Computed values

Within HSE06 on r²SCAN geometries, an O atom (bonded to 1 Ga and 2 Zn; 2.76 Å from the defect) at interstitial H (charge -1; as H on metal; nearest metals Ga at 1.6 Å, In at 2.1 Å, Zn at 2.6 Å, Zn at 3.2 Å and Zn at 3.3 Å) in a-InGaZnO4 cooled at a rate of 3 × 10¹² K/s (remark: such values missed their lab check; a learned potential made the glass; usually not the lowest form at this charge; includes a lasting rearrangement of the glass) is found to have a quadrupole coupling C_Q of ¹⁷O of 5.36 MHz.